First-principles data

We ran PBE0@PBE on the (010) surface of Ge5SSeTe3 (Cm) (8.2 Å film) and found that its calculated VBM–CBM gap is 1.9 eV.